orthorhombic ZnGeN2 (Pna21) / r2SCAN+D4 / density 6.10 g/cm³ / energy above competing phases -236 meV/atom